SnPt3Te8 (P2/m) by r2SCAN meta-GGA -> volume per atom 27.9 Å^3/atom
Nb5Ni (Cmmm), ε_[001] = +2%, uniaxial by MACE-MPA-0 (machine-learned potential) -> strain energy 3.043 meV per atom, uniaxial normal stress (compression negative) 2.814 GPa